{"formula": "Cr3F7", "sg": "Cmmm", "xc": "r2SCAN+U", "ρ [g cm⁻³]": 3.48}
{"formula": "AuICl", "sg": "Ibam", "xc": "r2SCAN+rVV10", "ρ [g cm⁻³]": 6.63, "cohesive energy (E_coh) [eV atom⁻¹]": 2.42}
{"formula": "NaSbSe2", "sg": "C2/c", "xc": "HSEsol", "magnetization M [μB/atom]": 0.00}
{"formula": "matlockite-type BiOBr", "xc": "DD-r2SCANH with spin-orbit coupling", "theoretical electronic band gap [eV]": 3.13, "measured": "band gap 2.8 eV"}
{"formula": "Tl2Sn2S3", "sg": "C2/c", "xc": "r2SCAN+rVV10", "theoretical electronic band gap [eV]": 0.86}
{"formula": "brownmillerite Ca2CoFeO5", "sg": "Pnma", "xc": "r2SCAN+U", "ρ [g cm⁻³]": 4.13, "ΔE vs. competing phases [meV/atom]": 30}
{"formula": "K2SnF6", "sg": "Fm-3m", "xc": "PBE", "magnetization M [μB/atom]": 0.00}
{"formula": "Rb2AgAuBr6", "sg": "I4/mmm", "xc": "HSE06", "theoretical electronic band gap [eV]": 0.71}
{"formula": "Re2FeCoB2", "sg": "Pmc21", "xc": "r2SCAN", "average volume per atom [Å³/atom]": 10.0}
{"formula": "Na2SO3", "sg": "P-3", "case": "compare: mixture", "xc": "LDA against the same mixture", "energy above the competing phase assemblage in the local-density approximation [meV/atom]": 48}
{"formula": "Cs3GdCl6", "sg": "P-31c", "xc": "PBE", "magnetization M [μB/atom]": 0.70}
{"formula": "K2CaSi4", "sg": "R3m", "xc": "r2SCAN", "ρ [g cm⁻³]": 2.00, "ΔE vs. competing phases [meV/atom]": 103, "cohesive energy (E_coh) [eV atom⁻¹]": 3.37}
{"formula": "Rb2SmTiSe4", "sg": "R-3m", "xc": "r2SCAN+rVV10", "average volume per atom [Å³/atom]": 28.6}
{"formula": "LaAlF6", "sg": "Fm-3m", "xc": "r2SCAN", "magnetization M [μB/atom]": 0.00}
{"formula": "CaMgZnAs2", "sg": "P3m1", "case": "start: r²SCAN", "xc": "GW (G0W0@r2SCAN)", "theoretical electronic band gap [eV]": 1.76}
{"formula": "NaVP2S6", "sg": "Fdd2", "xc": "r2SCAN", "maximum magnetic moment on an individual atom [Bohr magnetons]": 1.73, "saturation magnetization [T]": 0.10, "FM stabilisation energy against the most favourable competing order [meV per magnetic atom]": 2}
{"formula": "PdRuF6", "sg": "R-3", "xc": "r2SCAN+rVV10", "FM stabilisation energy against the most favourable competing order [meV per magnetic atom]": -42}
{"formula": "Cs5Sc2Ga3S10", "sg": "C2/c", "xc": "HSE06", "average volume per atom [Å³/atom]": 33.8}
{"formula": "CePt4Cd", "sg": "F-43m", "xc": "r2SCAN", "maximum magnetic moment on an individual atom [Bohr magnetons]": 0.45, "saturation magnetization [T]": 0.04, "magnitude of the spin polarization at the Fermi level [%]": 70, "FM stabilisation energy against the most favourable competing order [meV per magnetic atom]": 11}
{"formula": "Ba4Mn2Nb2O11", "sg": "I4/mmm", "xc": "PBEsol", "average volume per atom [Å³/atom]": 14.1}
{"formula": "Ba3Er2O6", "sg": "Cmcm", "xc": "HSE06", "remark": "4f moments left out", "magnetization M [μB/atom]": 0.00}
{"formula": "LiBOF2", "sg": "Pna21", "xc": "PBE", "theoretical E_g^dir [eV]": 6.69}
{"formula": "SmMg2Pt2Sb3", "sg": "P3m1", "xc": "r2SCAN", "enthalpy of formation [eV atom⁻¹]": -0.92}
{"formula": "Ba2SmMoO6", "sg": "Fm-3m", "xc": "PBE", "remark": "4f moments left out", "magnetization M [μB/atom]": 0.02}
{"formula": "YbHfO3", "sg": "Pm-3m", "xc": "PBE", "enthalpy of formation [eV atom⁻¹]": -3.08}
{"formula": "LiMg2Mn2Te5", "sg": "C2", "xc": "r2SCAN", "maximum magnetic moment on an individual atom [Bohr magnetons]": 4.27, "saturation magnetization [T]": 0.33, "magnitude of the spin polarization at the Fermi level [%]": 100, "FM stabilisation energy against the most favourable competing order [meV per magnetic atom]": 42}
{"formula": "TaV3B6C2", "sg": "P6/mmm", "xc": "r2SCAN", "enthalpy of formation [eV atom⁻¹]": -0.44}
{"formula": "Cs3Ca2Br4Cl3", "sg": "I4/mmm", "xc": "DD-r2SCANH with spin-orbit coupling", "DD-r²SCANH E_g(min. direct) − E_g(fundamental) [eV]": 0.17}
{"formula": "BiNbO4", "sg": "Cmc21", "xc": "r2SCAN", "theoretical electronic band gap [eV]": 2.76, "measured": "BiNbO4 (phase not stated): band gap 2.6 eV"}
{"formula": "ZnF2", "sg": "Pa-3", "xc": "r2SCAN", "bulk modulus B_0 [GPa]": 132, "measured": "ZnF2 (P42/mnm): bulk modulus 105.2 GPa (adiabatic)"}
{"formula": "Na2CoO3", "sg": "C2/m", "xc": "HSE06", "maximum magnetic moment on an individual atom [Bohr magnetons]": 0.98, "saturation magnetization [T]": 0.00, "FM stabilisation energy against the most favourable competing order [meV per magnetic atom]": -10}
{"formula": "RuZnGe", "sg": "Fdd2", "xc": "HSE06", "theoretical electronic band gap [eV]": 0.54}